Calculated properties

* Sr$_2$CaCu$_2$ (P4/mbm): DFT-r2SCAN DOS within ~0.4 eV of E$_F$ 0.621 states/eV per atom
* Hf3TiNb2CoSb2 (Amm2): DFT-HSE06 DOS within ~0.4 eV of E$_F$ 0.422 states/eV per atom, excess enthalpy over a mechanical mixture of P$\bar{6}$2m Hf$_3$Ti$_3$CoSb$_2$ and P$\bar{6}$2m Hf$_3$Nb$_3$CoSb$_2$ -3.622 meV atom⁻¹
* MnFe5Ni6 (P4/mmm), Pt substituting for Ni (site 2 of 3), 16.7% Pt: rev-vdW-DF2 DOS within ~0.4 eV of E$_F$ 0.961 states/eV per atom, electron spin polarization in an energy window around E$_F$ -15.27 %, cell spin magnetic moment 17.7 Bohr magnetons, maximum atom-resolved spin moment 2.586 Bohr magnetons
* UCu$_2$Ge$_2$ (I4/mmm), Hf replacing U, on 1 of 5 sublattice sites: DFT-PBEsol DOS within ~0.4 eV of E$_F$ 1.164 states/eV per atom, electron spin polarization in an energy window around E$_F$ 65.55 %, cell spin magnetic moment 10.58 Bohr magnetons, maximum atom-resolved spin moment 2.141 Bohr magnetons
* rhombohedral molybdenum diboride, Al replacing Mo, on 1 of 8 sublattice sites: DFT-HSE06 DOS within ~0.4 eV of E$_F$ 0.181 states/eV per atom
* CrMoF$_6$ (R$\bar{3}$): DFT-PBEsol DOS within ~0.4 eV of E$_F$ 0.119 states/eV per atom, electron spin polarization in an energy window around E$_F$ 95.35 %, maximum atom-resolved spin moment 2.698 Bohr magnetons
* Os$_3$As$_2$ (P$\bar{3}$m1): DFT-HSE06 DOS within ~0.4 eV of E$_F$ 0.554 states/eV per atom
* RuNbO$_4$ (P$\bar{4}$2$_1$m), Se replacing O (next to 1 Nb and 2 Ru), on 1 of 16 sublattice sites: r²SCAN+D3(BJ)-ATM DOS within ~0.4 eV of E$_F$ 0.332 states/eV per atom
* PtTeSe4 (C2/m), Sb substituting for Se (2-fold site), 1 in 24: N12 DOS within ~0.4 eV of E$_F$ 0.382 states/eV per atom
* CdSn$_4$Te$_5$ (I4/mmm), neutral Cd antisite on the Te site (next to 4 Cd and 2 Sn), supercell size: 50 atoms: MS-B86bl DOS within ~0.4 eV of E$_F$ 0.210 states/eV per atom
* MgAuZn$_2$ (I4/mmm): vdW-DF-cx DOS within ~0.4 eV of E$_F$ 0.235 states/eV per atom
* Au$_2$Ag$_7$Sn$_3$ (Amm2): DFT-r2SCAN (remark: doubtful) DOS within ~0.4 eV of E$_F$ 0.301 states/eV per atom